Simulation summary

Q: What does WC give for In2B3P4As [R3m]?
A: The electronic DOS in a window of about ±0.2 eV centered on the Fermi energy is 0.192 states/eV per atom.

Q: What does r2SCAN+SOC give for Ir3Ga2B [Pmm2]?
A: The electronic DOS in a window of about ±0.2 eV centered on the Fermi energy is 0.275 states/eV per atom.

Task: estimate the r2SCAN+rVV10 result for VPbO2 [R-3m].
Answer: electronic DOS in a window of about ±0.2 eV centered on the Fermi energy 0.503 states/eV per atom, mean magnitude of the group velocity on the Fermi surface 3.073 10⁵ m/s, spin polarization ratio near the Fermi energy 85.29 % and maximum local spin moment 1.577 μ_B

Task: estimate the HSE06 result for In2Ga3AsBi4 [R3m].
Answer: electronic DOS in a window of about ±0.2 eV centered on the Fermi energy 0.080 states/eV per atom

Task: estimate the HSE06 result for Y3AsTe2 [P-3m1] ((0001) in-plane biaxial strain of +0.75%).
Answer: electronic DOS in a window of about ±0.2 eV centered on the Fermi energy 0.396 states/eV per atom, E_strain 0.969 meV per atom and average in-plane stress (tensile positive) 0.751 GPa

Task: estimate the r²SCAN result for AuBaGe [P-6m2].
Answer: electronic DOS in a window of about ±0.2 eV centered on the Fermi energy 0.786 states/eV per atom and mean magnitude of the group velocity on the Fermi surface 3.830 10⁵ m/s

Task: estimate the HSE12 result for GaCuZr4C2 [P-6m2].
Answer: electronic DOS in a window of about ±0.2 eV centered on the Fermi energy 0.353 states/eV per atom

Task: estimate the r²SCAN result for Mo2IrSi3 [P4/mmm] (+3% biaxial strain in the (110) plane).
Answer: electronic DOS in a window of about ±0.2 eV centered on the Fermi energy 0.638 states/eV per atom, E_strain 21.42 meV per atom and average in-plane stress (tensile positive) 7.720 GPa

Task: estimate the GGA-PBEsol result for Rh3PtGa2 [P2/m] (+1% biaxial strain in the (001) plane).
Answer: electronic DOS in a window of about ±0.2 eV centered on the Fermi energy 0.701 states/eV per atom, E_strain 3.281 meV per atom and average in-plane stress (tensile positive) 3.673 GPa

Task: estimate the AM05 result for cubic ZrN (+4.5% [001]/[110] shear strain).
Answer: electronic DOS in a window of about ±0.2 eV centered on the Fermi energy 0.313 states/eV per atom, mean magnitude of the group velocity on the Fermi surface 10.38 10⁵ m/s and shear stress component 5.174 GPa

Task: estimate the GGA-PBEsol result for Sn2Ag [I4/mcm] (lattice parameters set to AgIn2 values).
Answer: electronic DOS in a window of about ±0.2 eV centered on the Fermi energy 0.387 states/eV per atom, isotropically averaged Drude plasma energy 7.374 eV, bare in-plane plasma frequency ω_p,ab 7.306 eV, c-axis unscreened plasma energy 7.507 eV, direction-averaged ρλ 10.07 10⁻¹⁶ Ω m² and in-plane ρ_0 × λ (⊥ c) 10.18 10⁻¹⁶ Ω m²

Q: What does GGA-PBEsol give for PdNb3 [Cmmm] (remark: doubtful)?
A: The electronic DOS in a window of about ±0.2 eV centered on the Fermi energy is 0.845 states/eV per atom.

Task: estimate the GGA-PBEsol result for Cu2TiSc [Pmma].
Answer: electronic DOS in a window of about ±0.2 eV centered on the Fermi energy 0.995 states/eV per atom, spin polarization ratio near the Fermi energy 16.79 % and maximum local spin moment 0.225 μ_B

Q: What does GGA-PBEsol give for Cd2Ba [Fd-3m]?
A: The electronic DOS in a window of about ±0.2 eV centered on the Fermi energy is 0.980 states/eV per atom, the G_H is 13.41 GPa, the E_Hill is 35.61 GPa, the stiffness matrix element C11 is 57.55 GPa, the stiffness matrix element C12 is 22.91 GPa and the stiffness matrix element C44 is 11.29 GPa.

Task: estimate the SCAN+rVV10 result for RhRuBa2Ge2 [P-4m2].
Answer: electronic DOS in a window of about ±0.2 eV centered on the Fermi energy 0.555 states/eV per atom

Task: estimate the SOGGA11 result for SrCa [R-3m] (on the lattice of BaCa).
Answer: electronic DOS in a window of about ±0.2 eV centered on the Fermi energy 1.423 states/eV per atom, mean magnitude of the group velocity on the Fermi surface 4.436 10⁵ m/s, isotropically averaged Drude plasma energy 4.177 eV, bare in-plane plasma frequency ω_p,ab 4.191 eV, c-axis unscreened plasma energy 4.151 eV and direction-averaged ρλ 15.27 10⁻¹⁶ Ω m²

Q: What does GGA-PBEsol give for PtMo3Ti4 [Pmmm]?
A: The electronic DOS in a window of about ±0.2 eV centered on the Fermi energy is 1.029 states/eV per atom, the G_H is 59.34 GPa, the E_Hill is 161.8 GPa, the Poisson's ratio ν_H in the Hill approximation is 0.363, the v_L (polycrystal) is 5.477 km s⁻¹ and the v_t (polycrystal) is 2.539 km s⁻¹.

Q: What does rVV10 give for Hf3Te2 [I4/mmm] (ε = +4.5% along [100], all other strain components zero)?
A: The electronic DOS in a window of about ±0.2 eV centered on the Fermi energy is 0.597 states/eV per atom, the E_strain is 20.24 meV per atom and the uniaxial stress (+ tensile, − compressive) is 5.480 GPa.

Q: What does mBEEF give for Ag3AuY2 [P4mm]?
A: The electronic DOS in a window of about ±0.2 eV centered on the Fermi energy is 0.362 states/eV per atom.

Task: estimate the r²SCAN result for eta-Ti3N2 (pressurized to 15 GPa).
Answer: electronic DOS in a window of about ±0.2 eV centered on the Fermi energy 0.380 states/eV per atom

Q: What does rVV10 give for VClBr3 [Pmn21]?
A: The electronic DOS in a window of about ±0.2 eV centered on the Fermi energy is 0.931 states/eV per atom, the spin polarization ratio near the Fermi energy is 100 %, the G_H is 5.13 GPa, the E_Hill is 13.26 GPa, the maximum local spin moment is 0.931 μ_B and the Poisson's ratio ν_H in the Hill approximation is 0.293.

Q: What does GGA-PBEsol give for Cr3Si [Pm-3n] (-3.6% equibiaxial strain in (001), other strain components zero)?
A: The electronic DOS in a window of about ±0.2 eV centered on the Fermi energy is 0.596 states/eV per atom, the E_strain is 65.84 meV per atom and the average in-plane stress (tensile positive) is -28.88 GPa.

Task: estimate the HSE06 result for white tin (Sn).
Answer: electronic DOS in a window of about ±0.2 eV centered on the Fermi energy 0.414 states/eV per atom and mean magnitude of the group velocity on the Fermi surface 14.38 10⁵ m/s

Task: estimate the r²SCAN result for In4BiSb3 [I4mm] (at 0.5 GPa).
Answer: electronic DOS in a window of about ±0.2 eV centered on the Fermi energy 0.299 states/eV per atom